Calculated properties

With r²SCAN-L, we obtain for a (0001) surface slab of Co2Si3 (about 9 Å thick, with Ge for the outermost Si) a N(E) within ~0.2 eV of E_F of 0.719 states/eV per atom. With r2SCAN, we obtain for a neutral Cd-on-Te antisite (Cd(Te)) (site 3 of 3) in trigonal CdHgSTe (P3m1, #156) (36-atom cell) a computed HOMO-LUMO gap of 0.110 eV. Calculations on a Mg substitutional on Ti (Mg(Ti)) in monoclinic Hf3TiC4 (C2/m, #12) (1 in 6) with PBEsol yield a N(E) within ~0.4 eV of E_F of 0.226 states/eV per atom. With r²SCAN+D3(BJ)-ATM, we obtain for the (100) surface of AlBAs2 (P-4m2) (12.8 Å film) an ionization potential (IP) of 4.81 eV. With LDA, we obtain for neutral O in an interstitial position (O(i)) in orthorhombic Si3C (Cmcm, #63) (32-atom cell, C-rich) (remark: doubtful: it includes the strain energy of another functional's geometry) an E_form of -3.45 eV. With PBEsol, we obtain for a Bi substitutional on Co (Bi(Co)) in orthorhombic Co2C (Pnnm, #58) (1 in 16) a N(E) within ~0.4 eV of E_F of 0.905 states/eV per atom. With PET-OMat-S (machine-learned potential), we obtain for the tetragonal Y2Au2Pb (1 0 0) surface (P42/mnm, #136) (11.9 Å film) a surface energy γ of 0.96 J/m^2. With r²SCAN-L, we obtain for orthorhombic Hf3TiN (Amm2, #38) (remark: doubtful: it includes the strain energy of another functional's geometry) a formation energy per atom of -0.78 eV/atom. Calculations on monoclinic Ba2Hf3O8 (C2/m, #12) with TM yield a conduction-band effective mass of 0.58 mₑ. Calculations on a neutral Sb-on-Cu antisite (Sb(Cu)) in hexagonal Zr5CuSb3 (P63/mcm, #193) (36-atom cell, from the pure elements) with SevenNet-0 (machine-learned potential) yield an E_form of -0.49 eV. Calculations on a Sc substitutional on Nb (Sc(Nb)) (site 1 of 5) in monoclinic TiNb10 (C2/m, #12) (1 in 30) with r²SCAN+rVV10 yield a substitution energy of 0.55 eV. Calculations on the (010) surface of VNbO4 (Pbcn) (17.2 Å film) with PBEsol yield a surface energy γ of 1.70 J/m^2. With PBEsol, we obtain for a neutral vacancy on the N sublattice (V(N)) (site 3 of 5) in monoclinic Ta3W5C3N5 (Pm, #6) (32-atom cell) a N(E) within ~0.4 eV of E_F of 0.447 states/eV per atom. With PET-OMat-S (machine-learned potential), we obtain for the (010) surface of CoNi5Zn6 (Cmmm) (11.6 Å film) a surface energy γ of 1.52 J/m^2. With PBEsol, we obtain for the orthorhombic ScHfNi (0 0 1) surface (Pnma, #62) (3.8 Å film) a N(E) within ~0.2 eV of E_F of 1.378 states/eV per atom. Calculations on MoPd12 (Im-3) with PBEsol yield a N(E) within ~0.4 eV of E_F of 1.172 states/eV per atom. With PBEsol, we obtain for the tetragonal LaNiCuAl2 (1 0 0) surface (P4/nmm, #129) (6.3 Å film) a N(E) within ~0.2 eV of E_F of 0.859 states/eV per atom. With HSE06, we obtain for the orthorhombic CaZrO3 (0 0 1) surface (11.1 Å film) a surface energy γ of 1.21 J/m^2. Calculations on a Ti substitutional on Nb (Ti(Nb)) (site 3 of 3) in monoclinic TaNb5Mo6 (C2/m, #12) (1 in 10) with PBEsol yield a N(E) within ~0.4 eV of E_F of 0.769 states/eV per atom. Calculations on the tetragonal Fr4OCl2 (1 0 0) surface (I4/mmm, #139) (5.8 Å film) with N12 yield an electron affinity of 1.33 eV. With SevenNet-0 (machine-learned potential), we obtain for the cubic DySe (0 0 1) surface (Fm-3m, #225) (11.5 Å film) a surface energy γ of 0.33 J/m^2. With SOGGA11, we obtain for a Se substitutional on Br (Se(Br)) (next to 1 Mn) in tetragonal Rb2MnBr4 (I4/mmm, #139) (1 in 16) a cell spin magnetic moment of 1 μ_B and a largest single-site spin moment (m_max) of 4.419 μ_B. With rSCAN, we obtain for orthorhombic RbScGaF7 (Amm2, #38) (remark: doubtful: it includes the strain energy of another functional's geometry) a formation energy per atom of -3.48 eV/atom. With r2SCAN, we obtain for an I substitutional on Te (I(Te)) in monoclinic CuAlSTe (Cc, #9) (1 in 10) a substitution energy of 1.88 eV.